HISS gives Ti_Si near the interface of SiO2 with the polar (0001) and (000-1) faces of 4H-SiC (1.3 Å into the 4H-SiC from interface 2, the C face, (000-1), of 4H-SiC against SiO2, at a site bonded to 4 C) (remark: one site in one model; a metastable level in HSE06; includes a wider rearrangement of the stack; its depth differs with its charge) a transition level above valence band of 4H-SiC (-1/-2) of 3.03 eV.